{"compound": "triclinic CrTi3Zr2N6", "space_group": "P-1, No. 2", "system": "Sc atom occupying a Zr lattice site, 1/4 substitution", "method": "GAM", "average DOS within approximately ±0.4 eV of the Fermi level [states/eV per atom]": 0.436, "spin polarization near EF [%]": 1.47, "net μ_spin per cell [μB]": 3.948, "maximum site-projected spin moment [μB]": 2.560}
{"compound": "monoclinic MgPbAsO4Cl", "space_group": "C2/c, No. 15", "method": "HSE06+BSE", "lowest direct exciton binding energy [eV]": 0.769, "photon energy of the first optically allowed exciton resonance [eV]": 3.629, "real part of the complex refractive index at 589 nm with excitonic effects": 2.136}
{"compound": "MgAlFe2Ni4C2", "space_group": "I4/mmm", "method": "SevenNet-l3i5 (machine-learned potential)", "bulk modulus B [GPa]": 180}
{"compound": "monoclinic Ga2AlLi3O6", "space_group": "C2/m, No. 12", "method": "DFT-LDA", "remark": "doubtful: it includes the strain energy of another functional's geometry", "formation energy per atom [eV per atom]": -2.6}
{"compound": "tetragonal NiSrGe3", "space_group": "I4mm, No. 107", "system": "neutral Sr vacancy, periodic cell with 25 atoms", "method": "HSE06 hybrid DFT", "average DOS within approximately ±0.4 eV of the Fermi level [states/eV per atom]": 0.303}
{"compound": "Co5Te6", "system": "(10-11) surface slab, around 11 angstroms thick, outermost tellurium swapped out for sulfur", "method": "r2SCAN meta-GGA", "work function φ [eV]": 4.9}
{"compound": "monoclinic K2HOCl", "space_group": "P2_1/m, No. 11", "system": "(100) face, 12.1-Å-thick slab", "method": "WC", "ionization potential (IP) [eV]": 4.2}
{"compound": "Mg2PtAg2Pd", "space_group": "Pm", "method": "HSE06 hybrid DFT", "average DOS within approximately ±0.4 eV of the Fermi level [states/eV per atom]": 0.252}